First-principles data

La₂Li₂O₁₀V₃ (No. 139); r2SCAN+U; calculated band gap 0.92 eV